When thermal ALD of Ru on Ru(0001) from Ru(MeCp)2, then O2, then CH3OH (doses: 10 Pa for 2 s then 100 Pa for 10 s then 100 Pa for 10 s, with 5 s purges) is calculated with a mean-field microkinetic model on optB88-vdW//rev-vdW-DF2 (worse than guessing on published processes) (remark: this model missed its lab check; the model has no sink for the precursor's carbon, so any that stays limits growth), the lower bound of the atomic layer deposition temperature window, scanned over 50–400 °C is 200 °C.

When rhodium thermal ALD on a Rh(111) substrate with [Rh(Cp)(cod)] as precursor and CH3CH2I and H2 as first and second co-reactants (doses: 10 Pa for 2 s then 100 Pa for 10 s then 100 Pa for 10 s, with 5 s purges, cod: 1,5-cyclooctadiene) is calculated with a mean-field microkinetic model on rev-vdW-DF2 (worse than guessing on published processes) (remark: this model missed its lab check; the model has no sink for the precursor's carbon, so any that stays limits growth; the precursor may go on decomposing, so the real window may end far lower; the film may be impure), the lower bound of the atomic layer deposition temperature window, scanned over 50–400 °C is 300 °C.

When NbSi2-on-NbSi2(10-12) thermal ALD (Si-terminated starting surface, NbCl5 pulse then SiH2Cl2 pulse) (doses: 10 Pa for 2 s then 100 Pa for 10 s, with 5 s purges) is calculated with a mean-field microkinetic model on RPBE//rev-vdW-DF2 (worse than guessing on published processes) (remark: this model missed its lab check; some by-products' volatility is assumed; saturation is unsure, as dense layers rebuild the surface; a dose's limit may be the assumed depth at some temperatures), the lower bound of the atomic layer deposition temperature window, scanned over 50–400 °C is 350 °C and the atomic layer deposition window, upper temperature (scanned 50–400 °C) is 400 °C.

When Mo growth on Mo(321) by thermal ALD with CpMo(η³-allyl)(CO)2 as the precursor and O2 followed by H2 as co-reactants (doses: 10 Pa for 2 s then 100 Pa for 10 s then 100 Pa for 10 s, with 5 s purges) is calculated with a mean-field microkinetic model on r2SCAN+rVV10//rev-vdW-DF2 (worse than guessing on published processes) (remark: this model missed its lab check; every site acts as a step edge in the model; the precursor already loosens a ligand as it lands; the model has no sink for the precursor's carbon, so any that stays limits growth; saturation is unsure, as dense layers rebuild the surface), the lower bound of the atomic layer deposition temperature window, scanned over 50–400 °C is 350 °C.

We ran a mean-field microkinetic model on r2SCAN+rVV10//rev-vdW-DF2 (worse than guessing on published processes) on thermally activated ALD of CoSi on cobalt/silicon-terminated CoSi(100) from the diazadiene complex [Co(iPr-dad)2], followed by Si2Cl6 and finally H2 (doses: 10 Pa for 2 s then 100 Pa for 10 s then 100 Pa for 10 s, with 5 s purges, iPr-dad: 1,4-diisopropyl-1,4-diazabutadiene) (remark: this model missed its lab check; growth from the precursor alone may be false; the model has no sink for the precursor's carbon, so any that stays limits growth; some by-products' volatility is assumed; the slab's lower magnetic state isn't used; a dose's limit may be the assumed depth at some temperatures) and found that its lower bound of the atomic layer deposition temperature window, scanned over 50–400 °C is 275 °C.

When thermal ALD of Ir on Ir(111) from Ir(CH2CHCHCH2)Cp, then chd (doses: 10 Pa for 2 s then 100 Pa for 10 s, with 5 s purges, chd: 1,3-cyclohexadiene) is calculated with a mean-field microkinetic model on r2SCAN+rVV10//rev-vdW-DF2 (worse than guessing on published processes) (remark: this model missed its lab check; the model has no sink for the precursor's carbon, so any that stays limits growth), the lower bound of the atomic layer deposition temperature window, scanned over 50–400 °C is 175 °C.

When thermal ALD of RuSi on Ru/Si-terminated CsCl-type RuSi(110) from Ru(dmbd)(CO)3, then SiCl4, then H2 (doses: 10 Pa for 2 s then 100 Pa for 10 s then 100 Pa for 10 s, with 5 s purges, dmbd: 2,3-dimethylbutadiene) is calculated with a mean-field microkinetic model on optB88-vdW//rev-vdW-DF2 (worse than guessing on published processes) (remark: this model missed its lab check; growth from the precursor alone may be false; the model has no sink for the precursor's carbon, so any that stays limits growth; some by-products' volatility is assumed), the lower bound of the atomic layer deposition temperature window, scanned over 50–400 °C is 350 °C.

We ran a mean-field microkinetic model on optB88-vdW//rev-vdW-DF2 (worse than guessing on published processes) on thermal ALD of MoSi2 on Si-terminated tetragonal MoSi2(112) from MoCl4, then SiH3Cl (doses: 10 Pa for 2 s then 100 Pa for 10 s, with 5 s purges) (remark: this model missed its lab check; some by-products' volatility is assumed; saturation is unsure, as dense layers rebuild the surface; a dose's limit may be the assumed depth at some temperatures) and found that its lower bound of the atomic layer deposition temperature window, scanned over 50–400 °C is 325 °C and its atomic layer deposition window, upper temperature (scanned 50–400 °C) is 400 °C.